Calculated properties

With HSE06 ΔSCF on r2SCAN+rVV10 geometries, we obtain for an N atom (in C8H19HfN2; bonded to 2 C and Hf) of the adsorbed product of the step O-Hf(NEt2)3* → O-Hf(NEt2)(NEtCHMe)* + HNEt2 (earlier: Hf(NEt2)4 binds at O-H and loses NEt2 as HNEt2) on α-cristobalite SiO2(101) with 4.9 Q³ silanols/nm² (coverage = 0.61/nm2) (remark: not checked against measurements; the product may have lower forms) a core-level N 1s binding-energy shift (relative to N bonded to 2 C and Hf in gaseous Hf(NEt2)4) of -0.15 eV.